First-principles data

Task: estimate the r²SCAN+rVV10 result for tetragonal AgLaOS(001) grown on hexagonal molybdenum diselenide (0001).
Answer: work of separation per unit area 0.748 J m⁻², shortest nearest-neighbor distance across the interface 2.54 Å and interfacial dipole energy -0.126 eV

Task: estimate the r²SCAN+rVV10 result for cubic calcium pyrotantalate (100) grown on tetragonal CZTS(001).
Answer: work of separation per unit area 1.91 J m⁻², shortest nearest-neighbor distance across the interface 1.92 Å and interfacial dipole energy 0.0112 eV

Task: estimate the r²SCAN+rVV10 result for Fm-3m TaN(100) on Fm-3m PtIn2(110).
Answer: work of separation per unit area 1.62 J m⁻², shortest nearest-neighbor distance across the interface 2.70 Å and contact potential difference Φ(TaN) − Φ(PtIn2) -1.42 eV

Task: estimate the r²SCAN+rVV10 result for cubic molybdenum(110) grown on monoclinic SrGa4O7(001) (remark: this method failed a lab check: work of separation).
Answer: work of separation per unit area 2.25 J m⁻²

Task: estimate the r²SCAN+rVV10 result for trigonal SrMg2N2(0001) grown on cubic cadmium telluride (110).
Answer: work of separation per unit area 0.576 J m⁻², shortest nearest-neighbor distance across the interface 2.26 Å and interfacial dipole energy -1.55 eV

Task: estimate the r²SCAN+rVV10 result for P-3m1 ZrTe2(0001) on Ccce AuSn4(110).
Answer: work of separation per unit area 0.452 J m⁻², shortest nearest-neighbor distance across the interface 2.97 Å and contact potential difference Φ(ZrTe2) − Φ(AuSn4) 0.600 eV

Q: What does r²SCAN+rVV10 give for tetragonal strontium peroxide (001) grown on orthorhombic calcium stannate (010)?
A: The work of separation per unit area is 0.798 J m⁻², the shortest nearest-neighbor distance across the interface is 2.21 Å and the interfacial dipole energy is -0.742 eV.

Task: estimate the r²SCAN+rVV10 result for monoclinic strontium dialuminate (100) grown on monoclinic gallium oxide (100).
Answer: work of separation per unit area 0.744 J m⁻², shortest nearest-neighbor distance across the interface 1.95 Å and interfacial dipole energy -0.979 eV

Q: What does r²SCAN+rVV10 give for lead(111) in contact with zirconium silicate (100) (zircon type) (remark: this method failed a lab check: a work of adhesion's change between two substrates)?
A: The interface separation energy is 0.450 J m⁻², the effective work of adhesion min(W_sep, 2γ_metal) is 0.445 J m⁻² and the angle of contact is 92.5 degrees.

Task: estimate the r²SCAN+rVV10 result for tin(100) in contact with Ti-terminated Ti2GaC(0001) (211 MAX type).
Answer: interface separation energy 3.37 J m⁻², effective work of adhesion min(W_sep, 2γ_metal) 1.19 J m⁻², angle of contact 0 degrees and interfacial spacing d 2.32 Å

Task: estimate the r²SCAN+rVV10 result for Pnma SrRuO3(010) on Fm-3m Al(100).
Answer: work of separation per unit area 4.06 J m⁻², shortest nearest-neighbor distance across the interface 1.77 Å and contact potential difference Φ(SrRuO3) − Φ(Al) 0.558 eV

Task: estimate the r²SCAN+rVV10 result for cubic calcium pyrotantalate (110) grown on rhombohedral lanthanum aluminate (11-20).
Answer: work of separation per unit area 1.06 J m⁻², shortest nearest-neighbor distance across the interface 1.95 Å and interfacial dipole energy 0.301 eV

Q: What does r²SCAN+rVV10 give for I41/amd Sn(110) on P63/mmc Tc(0001)?
A: The work of separation per unit area is 2.72 J m⁻², the shortest nearest-neighbor distance across the interface is 2.67 Å and the contact potential difference Φ(Sn) − Φ(Tc) is -0.228 eV.

Task: estimate the r²SCAN+rVV10 result for Mo(110) on TaN(001) (rock salt structure).
Answer: interface separation energy 3.75 J m⁻², effective work of adhesion min(W_sep, 2γ_metal) 3.75 J m⁻², angle of contact 83.5 degrees and interfacial spacing d 2.10 Å

Q: What does r²SCAN+rVV10 give for tetragonal tin dioxide (100) grown on tetragonal copper indium diselenide (110)?
A: The work of separation per unit area is 0.691 J m⁻², the shortest nearest-neighbor distance across the interface is 2.00 Å and the interfacial dipole energy is 1.18 eV.

Task: estimate the r²SCAN+rVV10 result for cubic calcium(100) grown on tantalum nitride (10-10) (P-6m2).
Answer: work of separation per unit area 1.91 J m⁻², shortest nearest-neighbor distance across the interface 2.31 Å and contact potential difference Φ(Ca) − Φ(TaN) -2.62 eV

Task: estimate the r²SCAN+rVV10 result for tetragonal TiAlN2(001) [rock salt (100)] grown on rhombohedral IGZO(11-20) (remark: this method failed a lab check: work of separation).
Answer: work of separation per unit area 2.19 J m⁻²

Q: What does r²SCAN+rVV10 give for orthorhombic bismuth indate (010) grown on cubic beryllium sulfide (110)?
A: The work of separation per unit area is 1.89 J m⁻², the shortest nearest-neighbor distance across the interface is 1.55 Å and the interfacial dipole energy is -1.21 eV.

Q: What does r²SCAN+rVV10 give for cubic copper(111) grown on orthorhombic platinum silicide (101), lattice match 2?
A: The work of separation per unit area is 3.09 J m⁻², the shortest nearest-neighbor distance across the interface is 2.37 Å and the contact potential difference Φ(Cu) − Φ(PtSi) is -0.150 eV.

Task: estimate the r²SCAN+rVV10 result for cubic cobalt monosilicide (100) grown on cubic trinickel silicide (100), lattice match 2.
Answer: work of separation per unit area 4.43 J m⁻², shortest nearest-neighbor distance across the interface 2.18 Å and contact potential difference Φ(CoSi) − Φ(Ni3Si) -0.327 eV

Q: What does r²SCAN+rVV10 give for Pb(111) on BaO(001) (rock salt structure) (remark: this method failed a lab check: a work of adhesion's change between two substrates)?
A: The interface separation energy is 0.560 J m⁻², the effective work of adhesion min(W_sep, 2γ_metal) is 0.563 J m⁻² and the angle of contact is 77.9 degrees.

Q: What does r²SCAN+rVV10 give for rhombohedral gallium oxide (01-12) grown on cubic gallium phosphide (110)?
A: The work of separation per unit area is 0.987 J m⁻², the shortest nearest-neighbor distance across the interface is 1.67 Å and the interfacial dipole energy is -1.01 eV.

Q: What does r²SCAN+rVV10 give for titanium nitride (001) in contact with strontium fluoride (111) (fluorite type) (remark: this method failed a lab check: a work of adhesion's change between two substrates)?
A: The interface separation energy is 0.480 J m⁻², the effective work of adhesion min(W_sep, 2γ_metal) is 0.482 J m⁻² and the angle of contact is 137 degrees.

Q: What does r²SCAN+rVV10 give for rhombohedral lanthanum aluminate (10-14) grown on tetragonal CdZnTe2(100) [zincblende (110)]?
A: The work of separation per unit area is 0.721 J m⁻², the shortest nearest-neighbor distance across the interface is 1.95 Å and the interfacial dipole energy is -0.926 eV.